DFT results

| compound | case | method | remark | energy relative to the polar Pca21 film [meV per formula unit] |
|---|---|---|---|---|
| antipolar Pbca phase of Hf0.5Zr0.5O2 with 12.5% Ce substitution on the cation sublattice | in-plane lattice fixed to the polar phase's (001) plane at +2% biaxial strain, most stable orientation of this phase, one Hf14Zr14Ce4O64 special quasirandom structure | LDA | not checked against measurements | -13.6 |
| Y-substituted Pbca HfO2 (antipolar orthorhombic), Y/(all cations) = 6.25%, compensating O vacancy site fraction = 1.56% | in-plane lattice fixed to the polar phase's (111) plane at -3% biaxial strain, most stable orientation of this phase, one Hf30Y2O63 special quasirandom structure | HSE06 on r2SCAN+rVV10 geometries | not checked against measurements | -10.3 |
| charge-compensated Y-doped tetragonal HfO2 (P42/nmc) with Y on 12.5% of cation sites and vacancies on 3.12% of O sites | in-plane lattice fixed to the polar phase's (001) plane at 0% biaxial strain, most stable orientation of this phase, one Hf28Y4O62 special quasirandom structure | PBEsol | the same calculation in r2SCAN+rVV10 missed its lab check; the tetragonal cell is distorted, and is tetragonal only on average | 7.7 |
| antipolar Pbca phase of HfO2 with 6.25% Sn substitution on the cation sublattice | in-plane lattice fixed to the polar phase's (111) plane at +2% biaxial strain, most stable orientation of this phase, one Hf30Sn2O64 special quasirandom structure | PBEsol | not checked against measurements | 0.0 |
| charge-compensated Al-doped tetragonal Hf0.5Zr0.5O2 (P42/nmc) with Al on 12.5% of cation sites and vacancies on 3.12% of O sites | in-plane lattice fixed to the polar phase's (111) plane at 0% biaxial strain, most stable orientation of this phase, one Hf14Zr14Al4O62 special quasirandom structure | HSE06 on r2SCAN+rVV10 geometries | the same calculation in r2SCAN+rVV10 missed its lab check; the polar phase is strongly distorted; a more distorted form of the stress-free polar phase is lower; the tetragonal cell is distorted, and is tetragonal only on average | -56.6 |
| N-doped antipolar Pbca ZrO2 (3.12% of anion sites) with charge-compensating vacancies on 1.56% of the O sites | epitaxially constrained to the polar phase's -2% biaxially strained (001) plane, in its own most stable orientation, Zr32O61N2 cell | r²SCAN | not checked against measurements | -38.0 |
| Ca-substituted Pbca ZrO2 (antipolar orthorhombic), Ca/(all cations) = 6.25%, compensating O vacancy site fraction = 3.12% | in-plane lattice fixed to the polar phase's (001) plane at 0% biaxial strain, most stable orientation of this phase, one Zr30Ca2O62 special quasirandom structure | HSE06 on r2SCAN+rVV10 geometries | not checked against measurements; the polar phase is strongly distorted | -2.2 |
| ZrO2 in the monoclinic P21/c phase | film constrained in plane to the (011) net of the polar phase, biaxially strained by -3%, in its own energetically favored orientation | r²SCAN | not checked against measurements | -100.9 |
| monoclinic ZrO2, space group P21/c, doped with gallium (6.25% of cation sites) and containing 1.56% compensating oxygen vacancies | in-plane lattice fixed to the polar phase's (001) plane at 0% biaxial strain, most stable orientation of this phase, one Zr30Ga2O63 special quasirandom structure | r²SCAN | not checked against measurements | -32.7 |
| charge-compensated Mg-doped tetragonal HfO2 (P42/nmc) with Mg on 6.25% of cation sites and vacancies on 3.12% of O sites | in-plane lattice fixed to the polar phase's (001) plane at -2% biaxial strain, most stable orientation of this phase, one Hf30Mg2O62 special quasirandom structure | r2SCAN+rVV10 | this method missed its lab check; the tetragonal cell is distorted, and is tetragonal only on average | 3.6 |
| monoclinic (P21/c) ZrO2 with Ba on 6.25% of the cation sites and compensating vacancies on 3.12% of the O sites | clamped to the polar phase's (001) plane at -2% biaxial strain, in its own lowest orientation, one quasi-random Zr30Ba2O62 cell | r2SCAN+rVV10 | not checked against measurements | -5.6 |
| antipolar orthorhombic (Pbca) Hf0.5Zr0.5O2 | clamped to the polar phase's (011) plane at -3% biaxial strain, in its own lowest orientation, one quasi-random Hf16Zr16O64 cell | r²SCAN | not checked against measurements | -17.7 |